Q: What does HSE06 at r2SCAN's lattice give for the H-Ge pair (H(i)–Ge(Ga)) in hexagonal gallium nitride (charge 0, Cs symmetry)?
A: The bond length H-Ge (at the defect) is 1.667 Å.